Calculated properties

| Compound | Space group | System | Functional | Remark | Site energy ΔE in a cubic stacking environment, 0.9 Å from the centre of the planar defect towards the cation-terminated face [eV] | Site energy at 1.6 Å from the fault center toward the anion face (cubic stacking) [eV] | Site energy ΔE in a cubic stacking environment, 3.5 Å from the centre of the planar defect towards the cation-terminated face [eV] | Site energy at 4.1 Å from the fault center toward the anion face (cubic stacking) [eV] | Site energy at 13.5 Å from the fault center toward the cation face (hexagonal stacking) [eV] |
|---|---|---|---|---|---|---|---|---|---|
| SiC | P63mc | As_C substitutional defect at a (0001) double Shockley SF (DSSF) with (6,2) stacking, 4H structure, Zhdanov symbol written toward the silicon face, +1 charge state, energy zero at its cubic site in the bulk on the lower-energy side of the polar stacking fault | r²SCAN (VASP) | not checked against measurements; uncertain by about 0.01 eV from the potential step across the fault | 0.179 | 0.113 | 0.242 | 0.008 | 0.259 |